The (100) face of defect chalcopyrite HgGa2Se4 was studied in r2SCAN+rVV10, where its ionisation potential from a semi-local functional equals 6.38 eV and its semilocal EA equals 4.90 eV. Within r2SCAN+rVV10, the (100) face of TlCuWS4 (I-4) (atoms: as cut) is found to have an ionisation potential from a semi-local functional of 5.78 eV and a semilocal EA of 4.29 eV. Within r2SCAN+rVV10, the (0001) surface of CsAs4O6I (P6/mmm) is found to have an ionisation potential from a semi-local functional of 6.28 eV and a semilocal EA of 3.31 eV. Within r2SCAN+rVV10, the (010) face of BaSnI4 (C2/m) (atoms: as cut) is found to have an ionisation potential from a semi-local functional of 5.37 eV and a semilocal EA of 2.93 eV.